[r2SCAN+rVV10] bare TiN(100), reaction C5H9O2* → C5H9O* + O* at a full inhibitor layer of pivalic acid (bound by tBuCOOH → C5H9O2* + ½ H2; 3.9 per nm²), 1.78 nm² cell (remark: this method missed its lab check on layers' densities and losses): activation barrier = 1.98 eV
[optB88-vdW//r2SCAN+rVV10] amorphous HfO2 with 6.7 OH per nm², reaction O-H* + Hf(OiPr)4 → O-Hf(OiPr)3* + iPrOH (Hf(OiPr)4 = tetraisopropoxohafnium) at a full inhibitor layer of aniline (bound by aniline + OH* → C6H6N* + H2O; 4.2 per nm²), less one molecule per cell,, 1.19 nm² cell (remark: not checked against measurements; crowded by its periodic images; from a constrained structure, not a true saddle; one patch of a glass that a learned potential made; the true top may be higher): activation barrier (from the adsorbed state) = 0.84 eV
[ωB97M-V//r2SCAN+rVV10] amorphous SiO2 surface with an OH density of 4.1 nm⁻² and chemisorbed O-Mo(PhEt)(PhEt·H)* formed when Mo(PhEt)2 reacts at O-H* with H transferred to one ethylbenzene ligand, reaction Mo(PhEt)(PhEt·H)* + H2 → MoH(PhEt)(PhEt·H)* + H* (with that H on an atom that held the fragment, and then MoC16H22 leaves to the gas), slab cell with a surface area of 1.45 nm² (remark: not checked against measurements; a lower path may exist; an approximate top, which may be no true saddle; one patch of a glass that a learned potential made; the precursor's own reaction is doubtful; the saddle covers only part of the step; the slab has a lower form): activation barrier (from the adsorbed state) = 1.00 eV, transition-state energy (relative to the separated reactants) = 0.91 eV
[optB88-vdW//r2SCAN+rVV10] clean (10-10) facet of Ru, reaction Ru(EtCp)2 → Ru(EtCp)* + EtCp* (Ru(EtCp)2 = bis(ethylcyclopentadienyl)ruthenium) at a full inhibitor layer of aniline (bound by aniline → C6H6N* + ½ H2; 3.3 per nm²), slab cell with a surface area of 0.92 nm² (remark: not checked against measurements; crowded by its periodic images; from a constrained structure, not a true saddle; its electronic state is in doubt; r2SCAN+rVV10's magnetism here may be an artefact; the inhibitors move aside, over an unknown barrier): activation barrier (from the adsorbed state) = 5.82 eV
[optB88-vdW//r2SCAN+rVV10] clean (111) facet of Cu, reaction C4H3S* + H2O → thiophene + OH* at a full inhibitor layer of thiophene (bound by thiophene → C4H3S* + ½ H2; 4.7 per nm²), slab cell with a surface area of 1.48 nm² (remark: r2SCAN+rVV10 missed its lab check on layers' densities and losses; a higher saddle may lie on the way; includes a rearrangement of the surface; other bonds change too; the reference surface relaxed to a lower form; the surface rearranged as it relaxed): activation barrier (from the adsorbed state) = 0.94 eV